The (11-20) surface of CdIn4P4Se in R3m (4.2 Å film) was studied in HSE12, where its computed E_g (direct) equals 2.746 eV. Ba3In2O5Cl2 in I4/mmm, #139 was studied in mTASK, where its computed maximum gap around the Fermi energy equals 2.938 eV and its computed E_gap (HOMO-LUMO) equals 2.938 eV.